{"compound": "bimolecular gas-phase exchange AlH2(CH3) + SiH4 → AlH3 + SiH3CH3", "method": "transition-state theory with Eckart tunneling on ωB97M-V//ωB97X-D3(BJ)", "remark": "not checked against measurements", "decadic logarithm of the fraction of reactive collisions in the infinite-pressure limit at 100 °C": -17.9, "decadic logarithm of the fraction of reactive collisions in the infinite-pressure limit at 200 °C": -15.0, "decadic logarithm of the fraction of reactive collisions in the infinite-pressure limit at 300 °C": -13.1, "decadic logarithm of the fraction of reactive collisions in the infinite-pressure limit at 400 °C": -11.8}
{"compound": "bimolecular gas-phase exchange WHBr4 + BH3 → WH2Br3 + BH2Br", "method": "transition-state theory with Eckart tunneling on ωB97M-V//ωB97X-D3(BJ) (ωB97X-V for some structures)", "remark": "not checked against measurements; a far lower saddle may exist; overstated, as the saddle lies below the reactants; another path may be far faster; strong spin-orbit coupling is left out", "decadic logarithm of the fraction of reactive collisions in the infinite-pressure limit at 100 °C": -0.5, "decadic logarithm of the fraction of reactive collisions in the infinite-pressure limit at 200 °C": -1.3, "decadic logarithm of the fraction of reactive collisions in the infinite-pressure limit at 300 °C": -1.9, "decadic logarithm of the fraction of reactive collisions in the infinite-pressure limit at 400 °C": -2.2}